Calculated properties

r²SCAN gives a substitutional iron impurity in Si (spin-polarized, total moment 4 μB at charge state 0 and 5 μB at charge state -1) (remark: the spin is unsure; such values missed their lab check) an emission width at 0 K (electron capture at charge 0) of 0.09 eV and an emission width at 0 K (hole capture at charge -1) of 0.06 eV.

LAK ΔSCF on r2SCAN geometries gives an In atom (neighbours O at 2.04, 2.04, 2.08 and 2.08 Å; nearest metal Zn at 3.22 Å; 2.37 Å from the defect) at an O vacancy (charge +2; the missing O was bonded to 4 In; nearest metals In at 2.2 Å, In at 2.4 Å, In at 2.4 Å, In at 2.4 Å and Zn at 3.6 Å) in amorphous multicomponent oxide with In, Ga and Zn cations in a mole ratio of 5:1:3 (remark: not checked against measurements; a learned potential made the glass; without the cell's charged background, about 0.2 eV higher per unit of positive charge) a core-level In 3d binding-energy shift (relative to its element's mean in the defect-free film) of 0.22 eV.

r2SCAN+rVV10 predicts that the etch step *MoOF + *F → MoOF2(g) (the Mo is an adatom, and takes F from the terrace) on F-covered Mo(110) (8.0 F atoms per nm² on the terrace) (periodic surface cell, 1.12 nm² in area) (remark: not checked against measurements; other bonds change too; the open-shell product is less sure) has a reaction energy (to the separated products) of 4.65 eV, a desorption energy of the gaseous product of 4.03 eV and a desorption energy of the gaseous product (from its lowest adsorbed form found) of 4.18 eV.

r2SCAN+rVV10 gives the reaction [C4H9O3P]H* + Ru(EtCp)(dmpd) → [C4H9O3P]Ru(EtCp)* + Hdmpd (Ru(EtCp)(dmpd) = (2,4-dimethylpentadienyl)(ethylcyclopentadienyl)ruthenium) at a full inhibitor layer of butylphosphonic acid (bound by BuPO3H2 + OH* → PC4H10O3* + H2O; 0.7 per nm²) on methylated amorphous SiO2 with 2.8 × 10¹⁴ Si-CH3/cm² and 1.4 × 10¹⁴ OH/cm² (SiOCH model) (1.45 nm² of surface per supercell) (remark: not checked against measurements; one patch of a glass that a learned potential made; the slab may have a lower form; the top may be a constrained point on the way into the layer) a transition-state energy (relative to the separated reactants) of 0.82 eV.

ωB97X-D3(BJ) predicts that gaseous GeHFCl2⁺ (doublet, cation of: dichlorofluorogermane) has a Hirshfeld charge on the Ge atom of 0.67 e, a Hirshfeld charge on the H atom of 0.07 e, a Hirshfeld charge on the F atom of -0.15 e, a Hirshfeld charge on each Cl atom of 0.20 e, a Hirshfeld spin population on the Ge atom of 0.01 and a Hirshfeld spin population on the H atom of 0.00.

PBE0-D3(BJ) gives the gas-phase reaction Co(dmae)2 → Co(dmae) + dmae (dmae: 2-dimethylaminoethoxo) a Co-O distance to the leaving ligand in the reactant of 1.822 Å, a Co-N distance to the leaving ligand in the reactant of 1.972 Å, a total Wiberg-Mayer bond order to the leaving ligand of 0.86, a Bader charge on the leaving ligand in the reactant of -0.53 e and an electronic dissociation energy to unrelaxed fragments of 513 kJ/mol.

PBEsol ΔSCF on r2SCAN+rVV10 geometries gives a surface Ru atom (bonded to 9 Ru, and to Ru of the adsorbate; level with the adsorbate-free surface's top heavy atom) beside intact adsorbed RuO4 on bare Ru(0001) (coverage 0.99 per nm²) (remark: its lab check passed, but had no case like this; partly dissociated, with a bond stretched by over 18%; at best metastable, as a reacted form is lower) a core-level Ru 3d5/2 binding energy (from the Fermi level, calibrated to one measured line) of 279.67 eV and a core-level Ru 3d5/2 binding-energy shift (relative to the substrate's own line) of -0.33 eV.

ωB97M-V/SMD//B3LYP-D4 with no outer waters gives the [Sn(C2H8NO)(OH)(H2O)3]2+ cation in aqueous media (roughly square pyramidal, singlet, ligand bound by 1 alcohol OH, protonated at amine N and coordinated alcohol O; ligand, in any protonation state: ethanolamine) an intrinsic atomic orbital charge on Sn of 1.16 e, an intrinsic atomic orbital charge on the ethanolamine ligand of 0.99 e, a mean intrinsic atomic orbital charge per water ligand of 0.12 e, an intrinsic atomic orbital charge on the hydroxide ligand of -0.52 e and an intrinsic atomic orbital charge on the most positive H of 0.433 e.

LAK on r2SCAN geometries predicts that a Zn atom (bonded to 5 O; 3.68 Å from the defect) at interstitial H (charge +1; as a hydroxyl; nearest metals Zn at 2.5 Å, Zn at 2.5 Å, In at 2.7 Å, Ga at 3.0 Å and Ga at 3.0 Å) in amorphous InGaZnO4 (cooled at 270 K/ps) (remark: such values missed their lab check; a learned potential made the glass) has a quadrupole coupling C_Q of ⁶⁷Zn of 21.8 MHz.

harmonic transition-state theory on optB88-vdW//rev-vdW-DF2 gives adsorbed Si2H6 + adsorbed Cl → adsorbed SiH3SiH2 + adsorbed HCl on Si-terminated NbSi2(10-12) (remark: the same calculation in rev-vdW-DF2 missed its lab check on barriers) a log10 of the forward rate constant in s⁻¹ (200 °C, per site at unit coverages) of 0.9, a log10 of the forward rate constant in s⁻¹ (300 °C, per site at unit coverages) of 3.1, a log10 of the forward rate constant in s⁻¹ (400 °C, per site at unit coverages) of 4.7 and a log10 of the backward rate constant in s⁻¹ (300 °C, per site at unit coverages) of 9.7.

r2SCAN-D4//ωB97X-D3(BJ) gives the gas-phase dissociative electron attachment e⁻ + CuMe → Cu + CH3⁻ (remark: not checked against measurements) a thermochemical threshold energy at 0 K of 2.55 eV.

PW6B95-D3(BJ)//ωB97X-D3(BJ) gives the Co(CH2CHCH2)(CO)2···SiH2Cl2 precursor complex on the gas-phase oxidative-addition pathway to Co(CH2CHCH2)(SiH2Cl)Cl(CO)2 (singlet state) (remark: not checked against measurements) an enthalpy at 298 K relative to the separated reactants of -38.4 kJ/mol.

ωB97M-V//ωB97X-D3(BJ) gives dissociative ionization of gaseous TeH(NCO) by electron impact to give TeH + NCO⁺ + 2 e⁻ (remark: not checked against measurements) a thermochemical threshold energy at 0 K of 14.02 eV.

optB88-vdW//rev-vdW-DF2 predicts that the elementary step RhCl(PF3)2* + Al(CH3)2* → Al(CH3)2Cl* + Rh(PF3)2* on Al/Rh-terminated RhAl(110) (remark: the same calculation in rev-vdW-DF2 missed its lab check; only an estimate, as no saddle converged; the top lies below the separated reactants or products) has an activation barrier from the separately adsorbed reactants of -0.44 eV.

r²SCAN gives HfO2:Mg (Pca2₁, 3.12% cation-site substitution, 1.56% of O sites vacant for charge balance) (film constrained in plane to the (111) net of the polar phase, biaxially strained by -3%, own lowest-energy orientation, alloy modeled by one Hf31MgO63 SQS) (remark: not checked against measurements) a shortest edge of the pseudocubic cell of 4.984 Å, a middle edge of the pseudocubic cell of 5.024 Å and a longest edge of the pseudocubic cell of 5.171 Å.

rev-vdW-DF2//r2SCAN+rVV10 predicts that a full inhibitor layer of butanal (bound by butanal + H* → C4H9O*) on β-Si3N4(0001) with 6.0 OH and 6.0 NH per nm² (1.50 nm² cell, 6.0 molecules per nm²) (remark: r2SCAN+rVV10 missed its lab check on layers' densities and losses; the slab has a lower form; this layer may not form) has a mean reaction energy per molecule of -0.56 eV and a reaction energy of putting back the most weakly held molecule of -0.29 eV.